DFT results

H_i in amorphous InGaZnO4, charge +1, H bonded to an O whose neighbours are Zn at 1.96 Å, Zn at 2.14 Å, Ga at 2.30 Å, next O at 1.7 Å from the H
functional: r²SCAN
remark: a learned potential made the glass; this method's wavenumbers just missed their lab check
O-H stretching mode frequency (harmonic): 3324 cm^-1
length of the O–H bond: 0.983 angstrom
net Bader charge of H: 0.61 e